Relaxed structures from a DFT study of a free-standing (11-20) film of 6 cation layers cut from α (corundum, R-3c) Al2O3; indexed on a 4.8 × 4.8 × 13.0 Å cell, with 4 H2O taken up on each face per 36 Å² cell

They can include metastable forms, forms that only their symmetry keeps from distorting, and reference structures, such as a clean host or a free molecule. Many lattices were held, and may come from another functional. Learned potentials proposed many of the starting structures, and made any amorphous part.

A film (24 Al, 16 H and 44 O atoms), relaxed in r2SCAN+rVV10:
84
Lattice="5.1177 0 0 0.7097 6.946 0 0 0 33.9" pbc="T T F"
H 4.416 2.334 7.005
O 4.94 1.958 7.716
H 4.333 1.333 8.226
H 1.256 2.531 8.605
H 5.334 5.882 9.02
O 1.884 2.936 9.247
H 1.688 3.911 9.199
O 3.445 0.569 9.337
H 2.506 0.803 9.28
H 4.461 2.859 9.375
O 0.572 5.18 9.578
H 3.499 5.994 9.623
O 3.116 5.251 10.144
O 0.817 0.699 10.324
O 4.565 2.854 10.341
Al 4.189 1.003 10.977
Al 1.28 2.374 11.019
Al 4.558 4.58 11.035
Al 1.653 5.95 10.984
O 1.224 4.131 11.699
O 4.981 6.278 11.771
O 2.746 1.731 11.901
O 5.288 1.764 12.475
O 3.768 4.153 12.656
O 2.409 6.274 12.666
Al 1.613 1.028 13.386
Al 3.847 2.453 13.383
Al 1.97 4.506 13.364
Al 4.197 5.923 13.404
O 3.404 0.682 14.112
O 2.06 2.804 14.1
O 5.649 5.207 14.304
O 3.09 5.211 14.843
O 0.848 0.676 15.032
O 4.617 2.804 15.035
Al 4.179 1.035 15.759
Al 1.292 2.449 15.756
Al 4.534 4.503 15.762
Al 1.645 5.917 15.757
O 1.207 4.148 16.488
O 4.973 6.277 16.483
O 2.734 1.741 16.678
O 5.294 1.739 17.215
O 3.765 4.15 17.41
O 2.413 6.278 17.406
Al 1.618 1.032 18.137
Al 3.85 2.446 18.134
Al 1.975 4.509 18.136
Al 4.204 5.924 18.131
O 3.41 0.677 18.858
O 2.062 2.804 18.861
O 5.647 5.216 19.051
O 3.088 5.219 19.589
O 0.85 0.677 19.793
O 4.624 2.798 19.781
Al 4.181 1.028 20.51
Al 1.298 2.453 20.507
Al 4.541 4.504 20.489
Al 1.649 5.92 20.529
O 1.21 4.153 21.227
O 4.969 6.274 21.238
O 2.74 1.717 21.418
O 5.281 1.75 21.992
O 3.756 4.149 22.122
O 2.395 6.296 22.194
Al 1.63 1.107 22.874
Al 3.838 2.478 22.916
Al 1.967 4.476 22.909
Al 4.179 5.847 22.858
O 3.463 0.627 23.552
O 2.093 2.782 23.569
O 5.621 5.176 23.749
H 5.238 4.433 24.27
O 3.047 5.248 24.315
H 3.567 0.622 24.518
O 1.025 0.545 24.645
H 0.402 2.677 24.615
O 4.581 2.913 24.557
H 1.932 6.517 24.694
H 3.403 4.546 24.873
H 1.652 0.952 25.288
H 3.688 2.151 25.668
O 3.079 1.529 26.178
H 3.598 1.159 26.895
